Calculated properties

| Formula | Symmetry | System | Theory | Remark | Surface energy per unit area [J m-2] |
|---|---|---|---|---|---|
| WErC2(103) | Pnma | - | r²SCAN | - | 2.10 |
| beta-CoO2H(01-15) | - | spin polarization neglected | r²SCAN | - | 1.28 |
| ordered HgTe0.75Se0.25(010) | Pmn21 | - | r2SCAN+rVV10 | - | 0.23 |
| Pb16Zn4Ti3GeNb8O48(11-1) | Cm | - | r²SCAN | perhaps lowered by a distortion | 1.32 |
| mu-Ni6Nb7(01-12) | - | - | r²SCAN | - | 2.59 |
| LiRh2Bi | Fm-3m | (331) surface | r²SCAN | - | 1.06 |
| Nd2CoSb4 | P-4m2 | (102) surface | r2SCAN+rVV10 | - | 1.03 |
| θ-Ni2Si(11-24) | P63/mmc | spin polarization neglected | r²SCAN | - | 2.00 |